{"compound": "NiSi2", "space_group": "Fm-3m", "system": "Bi migration by the vacancy mechanism, on Si's site, paired with a vacancy of Si, rich limits set by the pure elements or spontaneous vacancies, ignoring other compounds", "method": "RPBE on r2SCAN geometries", "remark": "the same calculation in r2SCAN missed its lab check; an upper bound; diffusion in real samples may be far faster", "activation energy for diffusion including vacancy formation in the nickel-rich limit [eV]": 0.69, "activation energy for diffusion including vacancy formation in the silicon-rich limit [eV]": 1.16}